Ba-doped rock-salt MgO (4 Ba replacing Mg in 16 formula units) (one special quasirandom structure, stress-free) was studied in HSE06 on r²SCAN+rVV10 geometries (remark: not checked against measurements; the rock-salt cell is probably only metastable; the rock-salt cell is partly reconstructed), where its energy relative to 0.75 rock-salt MgO + 0.25 rock-salt BaO equals 528.8 meV per formula unit.